First-principles data

1. Am3TaO6 (P21/c): r2SCAN magnetisation μ_0M 1.60 T